DFT results

PET-MAD-S 1.6 (machine-learned potential) run on K4Ag2SbBi [Amm2] finished: shear modulus (VRH average) = 7.51 GPa, VRH-averaged elastic modulus E = 19.68 GPa
SevenNet-l3i5 (machine-learned potential) run on HfNb2TiC4 [C2/m] finished: shear modulus (VRH average) = 168.1 GPa, VRH-averaged elastic modulus E = 413.3 GPa, Poisson's ratio (Voigt–Reuss–Hill average) = 0.229, longitudinal sound velocity vl (polycrystalline) = 7.565 km s⁻¹, vt (polycrystal) = 4.484 km s⁻¹, Debye characteristic temperature from elastic data = 656.5 K
PET-OMAD-S+D3(BJ) (machine-learned potential) run on ZnMgI4 [P2/m] finished: shear modulus (VRH average) = 16.82 GPa, VRH-averaged elastic modulus E = 41.78 GPa, Poisson's ratio (Voigt–Reuss–Hill average) = 0.242
PET-OMAD-S (machine-learned potential) run on Mg4Cs8Sb3AsI4 [P1] finished: shear modulus (VRH average) = 4.23 GPa, VRH-averaged elastic modulus E = 11.32 GPa, largest normal-mode wavenumber at the simulation cell's Brillouin-zone center = 317.3 cm⁻¹, energy relative to the composition-weighted average of Cs2MgAsI and Cs2MgSbI in their Ima2 forms = -0.098 meV per atom
PET-MAD-S 1.6+D3(BJ) (machine-learned potential) run on AlIn5As6 [Cm] finished: shear modulus (VRH average) = 26.38 GPa, VRH-averaged elastic modulus E = 68.96 GPa, Poisson's ratio (Voigt–Reuss–Hill average) = 0.307, estimated Vickers hardness (empirical correlation) = 3.984 GPa
SevenNet-l3i5 (machine-learned potential) run on TaNbB2 [Amm2] finished: shear modulus (VRH average) = 143.1 GPa, VRH-averaged elastic modulus E = 362.6 GPa
PET-MAD-S 1.6 (machine-learned potential) run on Sn3ZnTe4 [Pm-3m] finished: shear modulus (VRH average) = 23.36 GPa, VRH-averaged elastic modulus E = 58.92 GPa, largest normal-mode wavenumber at the simulation cell's Brillouin-zone center = 81.62 cm⁻¹, Poisson's ratio (Voigt–Reuss–Hill average) = 0.261, longitudinal sound velocity vl (polycrystalline) = 3.363 km s⁻¹, vt (polycrystal) = 1.912 km s⁻¹
Stillinger-Weber (force field) run on CdZn3S4 [P-43m] finished: shear modulus (VRH average) = 35.67 GPa, VRH-averaged elastic modulus E = 93.93 GPa, energy relative to the composition-weighted average of CdS and ZnS in their F-43m forms = 9.970 meV per atom, Poisson's ratio (Voigt–Reuss–Hill average) = 0.317, longitudinal sound velocity vl (polycrystalline) = 5.560 km s⁻¹, vt (polycrystal) = 2.879 km s⁻¹
PET-MAD-S 1.6 (machine-learned potential) run on Cs4SnPb3I12 [Im-3m] finished: shear modulus (VRH average) = 7.32 GPa, VRH-averaged elastic modulus E = 18.94 GPa, largest normal-mode wavenumber at the simulation cell's Brillouin-zone center = 126.1 cm⁻¹
DFT-PBE run on Ge4SnSiN8 [P1] finished: shear modulus (VRH average) = 89.52 GPa, VRH-averaged elastic modulus E = 229.5 GPa, largest normal-mode wavenumber at the simulation cell's Brillouin-zone center = 863.5 cm⁻¹, energy relative to the composition-weighted average of Ge2SiN4 and Ge2SnN4 in their Cc forms = 5.033 meV per atom
SevenNet-l3i5 (machine-learned potential) run on Sn2Zn2CdMgO8 [C2/m] finished: shear modulus (VRH average) = 42.57 GPa, VRH-averaged elastic modulus E = 115.6 GPa, largest normal-mode wavenumber at the simulation cell's Brillouin-zone center = 630.5 cm⁻¹, energy relative to the composition-weighted average of MgZnSnO4 and CdZnSnO4 in their Imma forms = 9.489 meV per atom
PET-MAD-S 1.6 (machine-learned potential) run on NbTaGeSe [P1] finished: shear modulus (VRH average) = 95.50 GPa, VRH-averaged elastic modulus E = 239.0 GPa, largest normal-mode wavenumber at the simulation cell's Brillouin-zone center = 298.9 cm⁻¹, energy relative to the composition-weighted average of Nb2GeSe and Ta2GeSe in their Imm2 forms = -2.723 meV per atom